Q: What does DFT (LDA) give for Sc2MnS3 (Immm) (remark: not the ground state; doubtful: it includes the strain energy of another functional's geometry)?
A: The mixing enthalpy with respect to Fm-3m ScS and Fm-3m MnS is 10.20 meV atom⁻¹.